{"formula": "TaMoSe4", "case": "sheet", "xc": "r2SCAN", "remark": "doubtful", "average DOS within approximately ±0.4 eV of the Fermi level [states/eV per atom]": 0.455}
{"formula": "B2 ScAl", "sg": "Pm3̄m", "xc": "r²SCAN+SOC", "average DOS within approximately ±0.4 eV of the Fermi level [states/eV per atom]": 0.449}